Calculated properties

crystal  symmetry  method  remark  total magnetic moment per atom [μ_B/atom]
BeAg2SiO4  I-4  r2SCAN  -  0.00
Ni3ZrSc2Si3  P-6m2  r2SCAN  the magnetic order is undecided  0.04
CrBi2S4  P-1  r2SCAN+rVV10  the magnetic order is undecided  0.00
Mn4Si3  Cmcm  r2SCAN  the magnetic order is undecided  0.17